{"formula": "beta-sodium ferrite", "xc": "optB88-vdW", "formation energy [eV/atom]": -1.72, "expt.": "formation enthalpy = -698.3 kJ/mol (orthorhombic, 298 K)"}